Computed values

HSE06 predicts that interstitial-type H defect near the boundary of non-crystalline La2O3 on non-crystalline SiO2 (a-La2O3 side, 1.6 Å from interface 1, nearest neighbors 1 La and 1 O (q = +1), 3 La (q = -1)) (remark: one site in one model; a metastable level; the H stays a proton, with its electrons on the stack's own atoms; not converged with the cell's size; its depth differs with its charge; this method missed its lab check) has a Fermi level above the amorphous La2O3 VBM at which charge states 0 and -1 have equal formation energy of 1.74 eV, a CTL (0/-1) depth below the a-La2O3 CBM of 2.98 eV, a Fermi level above the amorphous SiO2 VBM at which charge states 0 and -1 have equal formation energy of 3.82 eV and a CTL (0/-1) depth below the a-SiO2 CBM of 3.65 eV.